Simulation summary

## GeSb$_2$Te$_4$ (space group R$\bar{3}$m, No. 166), Sn on the Sb site (SnSb), site fraction 1/8
PET-MAD-S 1.6 (machine-learned potential) results
substitution energy: -0.3 eV

## HfTa$_3$C$_4$ (space group Pm$\bar{3}$m, No. 221), P on the C site (PC) (next to 2 Hf and 4 Ta), site fraction 1/16
SevenNet-l3i5 (machine-learned potential) results
substitution energy: 1.0 eV